DFT results

transition-state theory on PBEsol with r²SCAN+rVV10's prefactor predicts that a single Co adatom on Pd-substituted Cu(111) (Pd in 1/4 of the top layer) (remark: not checked against measurements; the added element's arrangement is assumed) has an adatom hop rate per path along the easy diffusion direction at 25 °C of 4.4e+09 s⁻¹, an adatom hop rate per path along the easy diffusion direction at 100 °C of 1.4e+10 s⁻¹ and an adatom hop rate per path along the easy diffusion direction at 250 °C of 5.5e+10 s⁻¹.